Compound & System & Method & Remark & Computed mean energy of the lowest minority-spin impurity band in the gap above the valence band edge [eV] & Computed bottom of the lowest in-gap impurity band (minority spin) above the VBM [eV] & Computed upper edge of the lowest minority-spin in-gap impurity band above the VBM [eV] & Electron filling of the lowest-energy minority-spin impurity band in the bandgap [%] & Share on C of the lowest minority-spin impurity band in the gap [%] & Fraction of the lowest minority-spin in-gap impurity band localized on the neighbors of C [%] \\
\hline
InAlP2 (P-4m2) with C on 12.5% of the In sites (1.4×10²¹ cm⁻³) & ordered alloy, periodic array of neutral dopants, at the undoped r2SCAN lattice, site symmetry m, no spin-orbit coupling & LAK on r2SCAN geometries & not checked against measurements; another form is close in energy, and other methods may prefer it & 1.58 & 1.31 & 1.68 & 0.0 & 36 & 22 \\